Simulation summary

According to HSE06+D3(BJ), C6H9InF3NO (P21/c) has a V/N of 10.3 Å³ per atom.

At the MACE-MPA-0 (machine-learned potential) level, Hf8Ta (I4/mmm, No. 139) shows an incompressibility of 120 GPa.